Simulation summary

Compound  Symmetry  System  Functional  Result
D019 Ir3W  P6_3/mmc, hexagonal  -  HSE06  density of states within about 0.2 eV of the Fermi level 0.444 states/eV per atom
Ga5MgPt4  Cm, monoclinic  uniaxial strain ∥ [001]: +2%, transverse dimensions constant  PBEsol  density of states within about 0.2 eV of the Fermi level 0.269 states/eV per atom; energy relative to the unstrained cell 4.060 meV/atom; uniaxial stress, positive in tension 3.850 GPa
Cu2IrMo4Rh  P4/mmm, tetragonal  biaxial ε∥ = -3%, (001) plane  r2SCAN  density of states within about 0.2 eV of the Fermi level 0.913 states/eV per atom; energy relative to the unstrained cell 33.74 meV/atom; mean in-plane stress, positive in tension -13.99 GPa
Ga4S2Se3  C2/m, monoclinic  -  r2SCAN  density of states within about 0.2 eV of the Fermi level 0.188 states/eV per atom
Fe3Mn  P2/m, monoclinic  -  BEEF-vdW  density of states within about 0.2 eV of the Fermi level 1.018 states/eV per atom; mean Fermi velocity 2.622 10⁵ m/s; spin polarisation near the Fermi level 46.88 %; largest spin moment on one atom 2.240 μB
AgW3  Fm-3m, cubic  -  AM05  density of states within about 0.2 eV of the Fermi level 1.178 states/eV per atom
AlW5  C2/m, monoclinic  -  PBEsol  density of states within about 0.2 eV of the Fermi level 0.526 states/eV per atom; shear modulus (Hill average) 127.3 GPa; Young's modulus (Hill average) 330.4 GPa; Poisson's ratio (Hill average) 0.298; longitudinal speed of sound in a polycrystal 5.118 km/s; transverse speed of sound in a polycrystal 2.746 km/s
La3O  P6_322, hexagonal  -  r2SCAN  density of states within about 0.2 eV of the Fermi level 1.141 states/eV per atom; shear modulus (Hill average) 17.30 GPa; Young's modulus (Hill average) 46.28 GPa; elastic constant C11 71.04 GPa; elastic constant C12 35.39 GPa; elastic constant C13 35.37 GPa